{"compound": "amorphous ternary oxide containing indium and gallium in a mole ratio of 1 to 2", "system": "In atom (bonded to 5 O; to 6 O without the defect; 2.93 Å from the defect) at interstitial H (charge -1; as H on metal; nearest metals Ga at 1.5 Å, Ga at 2.1 Å, In at 2.8 Å, Ga at 2.8 Å and In at 2.9 Å)", "method": "HSE06 on r²SCAN geometries", "remark": "such values missed their lab check, which had only other elements; a learned potential made the glass; usually not the lowest form at this charge; the sign means little, as η is near 1", "quadrupole coupling C_Q of ¹¹⁵In [MHz]": -249}
{"compound": "second saddle point along the reaction path for Si–N bond rupture by H3PO4 in water-solvated Si(NH2)3-NHSi(CH3)3 (cluster model for SiCN)", "system": "3 further explicit waters, etchant at 1 mol/L, associative path; at this point: 2 H transfers", "method": "B3LYP-D4/C-PCM", "Si-N distance (bond to the leaving group) [Å]": 1.774, "magnitude of the imaginary frequency [cm-1]": 641}
{"compound": "Al2O3", "space_group": "R-3c", "system": "cleavage on the (10-11) plane, corundum-type structure", "method": "r²SCAN", "remark": "this method missed its lab check; leaves out plastic flow and lattice trapping", "Griffith mode-I fracture toughness [MPa m^0.5]": 1.48}
{"compound": "zincblende BN", "system": "point defect Mo_B, defect density 1e20 cm-3, +1 charge state, 2 unpaired spins, 300 K, BTE-RTA, electron-phonon scattering not included", "method": "PBEsol (partly with r²SCAN force constants) + T-matrix and Boltzmann transport", "remark": "the same calculation in r2SCAN missed its lab check on dopants that give free carriers; the defect's scattering is probably a little low; leaves out scattering by the defect's spin or reorientation; from a small supercell, whose images affect the defect strongly", "phonon frequency (below which 50% of the heat is carried) [THz]": 12, "phonon mean free path (below which 50% of the heat is carried) [nm]": 96}
{"compound": "gaseous RhMeCl2", "system": "name: dichloro(methyl)rhodium", "method": "ωB97M-V without VV10//ωB97X-D3(BJ)", "remark": "a ground state's spin is unsure", "dipole moment [D]": 1.48}
{"compound": "non-crystalline SiO2 with 4.1 surface OH groups per square nanometer", "system": "reaction O-H* + Ti(NMe2)4 → O-Ti(NMe2)3* + HNMe2 (Ti(NMe2)4 = tetrakis(dimethylamido)titanium), simulation cell cross-section 1.45 nm²", "method": "HSE06-D3(BJ)//r²SCAN+rVV10", "remark": "r2SCAN+rVV10 missed its lab check on barriers; a higher saddle may lie on the way; an unconfirmed saddle; one patch of a glass that a learned potential made; the saddle may be that of another motion; the slab has a lower form", "transition-state energy (relative to the separated reactants) [eV]": -1.33, "largest barrier from a minimum on the path itself [eV]": 0.04}
{"compound": "zinc-blende SiGe", "space_group": "F-43m", "system": "interstitial F, an ordered alloy, charge +1, atom: Ge with 1 F at 1.97 Å and 3 Si at 2.37 Å, 2.0 Å from the defect", "method": "PBEsol ΔSCF on r²SCAN geometries", "remark": "such values missed their lab check; metastable, as the same atoms form a lower defect; one k-point can split like atoms by about 0.3 eV; less sure, as charge may have moved towards the hole", "core-level Ge 2p binding-energy shift (relative to the perfect crystal) [eV]": 0.93}
{"compound": "cubic GaSb", "space_group": "No. 216", "system": "perfect dislocation with an angle of 60° between Burgers vector and line direction, Burgers vector 1/2⟨110⟩, line along ⟨110⟩, glide plane (111), core structure: Ga core: glide set, with a 5/7 ring and a single period; Sb core: glide set, with a 5/7 ring and its core atoms paired along the line, dipole array with cores 21 Å apart", "method": "HSE06 on r²SCAN geometries", "remark": "this method missed its lab check", "highest filled level above the bulk valence band (over both cores, with a bulk gap of 0.78 eV) [eV]": 0.18, "lowest empty level above the bulk valence band (over both cores, with a bulk gap of 0.78 eV) [eV]": 0.51}